revTPSS gives Mo2W2Te3SSe4 in No. 6 (remark: doubtful: it includes the strain energy of another functional's geometry) an energy of mixing from WMoS2Se2 and WMoTe2Se2 in the Pm structure of 10.81 meV/atom.